Computed values

| crystal | space group | system | functional | remark | result |
|---|---|---|---|---|---|
| NOZr4 | I4_1md | -3% uniaxial strain along [001], other dimensions held | TPSS | doubtful: the average over energy may be far from the value at the Fermi level itself, and can even change the other way | N(E) within ~0.4 eV of EF 0.493 states/eV per atom |
| Cd3GeO4 | P1 | - | r2SCAN | - | ρ 5.932 g cm⁻³; mean nearest-neighbour distance 1.931 Å; lattice constant a 5.201 Å; c lattice constant 5.774 Å |
| ordered Mg0.5Zn0.5S0.25Se0.75 | R3m | on the lattice of Cd2Zn2SSe3 | PBEsol | - | hole eff. mass (directional harmonic avg.) 0.379 m_0 |
| BiRh3Zn2 | P-3m1 | - | WC | - | N(E) within ~0.2 eV of EF 0.508 states/eV per atom |
| Al3Ga2InN6 | P1 | - | r2SCAN | - | median photon energy of the optical transitions 8.183 eV |
| ordered Ta1.5Nb0.5SnSe6 | P1 | - | PBEsol | - | ρ 6.832 g cm⁻³; mean nearest-neighbour distance 2.479 Å; lattice constant a 5.710 Å; lattice parameter b 7.402 Å; c lattice constant 11.00 Å; average Se-site bond length (first coordination sphere) 2.568 Å |
| indium tantalate | Cmc2_1 | - | HSE06 | - | calculated minimum direct band gap 3.958 eV |
| Sn3PbO8 | Pm | +2% biaxial strain in the (001) plane, other dimensions held | MACE-MPA-0 (machine-learned potential) | doubtful: it relaxed to a cell whose proportions differ from the given one's by over 8% | total energy per atom referenced to zero strain 7.460 meV/atom; mean in-plane stress σ∥ (positive = tensile) 4.311 GPa |
| Cu3Mg4Ru | P4/mmm | - | BEEF-vdW | - | average volume per atom 15.9 Å³/atom |
| O8Pb2Zr3 | C2/m | +1% biaxial strain in the (010) plane | HSE06 | - | average volume per atom 16.5 Å³/atom |
| CuIrNbRu | Pmmm | +2.4% biaxial strain in the (001) plane | rMGGAC | - | N(E) within ~0.2 eV of EF 0.881 states/eV per atom; mean Fermi velocity ⟨vF⟩ 3.013 10⁵ m/s |
| Ba3Ga2Ge2 | Immm | - | r2SCAN | - | bulk elastic modulus 37 GPa |
| CoFe10Pd | C2/m | +2% uniaxial strain along [010], other dimensions held | r2SCAN | - | magnetic moment 2.50 Bohr magnetons per atom |
| Mo2VSi2 | P4/mbm | on the lattice of Ti2VSi2 | r2SCAN | - | mean nearest-neighbour distance 2.493 Å; average distance from the Mo site to its 6 nearest neighbors 2.579 Å |
| F8LuSrY | C2 | - | r2SCAN | - | average volume per atom 13.0 Å³/atom |
| HfNb4Se7Te3 | P3m1 | - | OFR2 | - | N(E) within ~0.4 eV of EF 0.514 states/eV per atom |